crystal  space group  case  theory  remark  result  experiment
Na3AuO2  P42/mnm  Mg substituting for Au, 1 in 8  PBEsol  -  total spin magnetic moment of the cell 1 μB; highest spin magnetic moment among all atomic sites 0.022 μB  -
In5Al3As4Sb4  R3m  neutral O interstitial, 48-atom cell  r²SCAN  -  calculated electronic gap between occupied and empty levels 0.018 eV  -
ordered In0.125Ga0.875Sb  No. 25  Hg incorporated on the Ga sublattice (Hg_Ga) (site 1 of 5), 1 out of 14  PBEsol  -  calculated electronic gap between occupied and empty levels 0.000 eV  -
Zr2Sn3S5Se5  No. 156  I incorporated on the Se sublattice (I_Se) (site 5 of 5), 1 out of 15  r2SCAN+D3(BJ)  -  substitution energy 0.26 eV  -
Cu2ZnI4  No. 111  neutral Zn-site vacancy (V_Zn), 28 atoms per supercell, pure elements as reference  PBEsol  -  defect formation energy 1.60 eV  -
Rh5Zn  No. 123  -  HSE06  doubtful: it includes the strain energy of another functional's geometry  ΔHf -0.12 eV per atom  -
zinc-blende MgSe  F-43m  Rh substituting for Mg, 12.5% Rh  r²SCAN  -  total spin magnetic moment of the cell 3 μB; highest spin magnetic moment among all atomic sites 1.874 μB  -
half-Heusler TmPtSb  -  -  LDA+U  -  net magnetization 0.57 μ_B/atom  -
PuOsB4  No. 65  -  HSE06  not the ground state  density of states N(E) averaged over approximately EF ± 0.4 eV 0.114 states/eV per atom; spin polarization near the Fermi level 17.45 %; highest spin magnetic moment among all atomic sites 4.421 μB  -
Ir3Rh  No. 194  -  MACE-MPA-0 (machine-learned potential)  -  mean atomic volume 14.3 Å³ per atom  -
Ta6Fe7  R-3m  -  PBEsol  -  ΔHf -0.25 eV per atom  -
theta-Al2O3  -  (100) surface, 22.9 Å thick film  PBEsol  -  γ_surf 0.76 J/m²  Al2O3 (phase not stated): mean surface energy = 0.905 J/m² (face)